Computed values

* ordered InAs0.4Sb0.6 [R-3m], (11-20) facet, 4.1 Å film: DFT (LDA) density of states within about 0.2 eV of the Fermi level 0.289 states/eV per atom
* Mo3 S6 Te2 W1 [Pm], neutral missing S atom (v_S) (site 2 of 6), 24-atom cell: GW (G₀W₀@r2SCAN) theoretical widest gap near the Fermi level 0.799 eV, theoretical gap between filled and empty levels 0.799 eV
* Be2 P2 Ra1 [I4/mmm], (100) facet, 11.3 Å film: DFT-HSE06 theoretical band gap 1.0 eV
* Br4 O2 Pu1 Rb2 [C2/m]: DFT-r2SCAN (remark: doubtful: it includes the strain energy of another functional's geometry) formation energy -2.1 eV per atom
* Sb2 Se1 Te2 [C2/m], two-dimensional structure, 2 layers: SCAN+rVV10 ionization potential 5.0 eV
* Al1 Ga1 Pt1 Sc1 [Cmc2_1]: r2SCAN+SOC formation energy -1.0 eV per atom
* CuNi3Sn2Sb [Cm], (010) surface, 9.9 Å film: BEEF-vdW (remark: doubtful: it includes the strain energy of another functional's geometry) surface energy 1.1 J/m²
* Hf2 Ir1 Si2 [P4/mbm]: r2SCAN+SOC density of states within about 0.2 eV of the Fermi level 0.384 states/eV per atom
* C1 Ge1 Si6 [Pmm2], neutral missing Si atom (v_Si) (site 4 of 6), 32-atom cell, from the pure elements: DFT-r2SCAN formation energy 2.7 eV
* Ir2 La2 P3 Pt2 [I-4m2], neutral missing Pt atom (v_Pt), 36-atom cell, from the pure elements: PET-MAD-S 1.6 (machine-learned potential) formation energy 1.5 eV
* antimony thiophosphate (SbPS4) [C222_1]: DFT (LDA) mean electron effective mass 0.57 electron masses
* ordered Bi2Te1.5S1.5 [Pmn2_1]: HSE06+D3 mean distance from Te to its 3 nearest neighbours 3.057 Å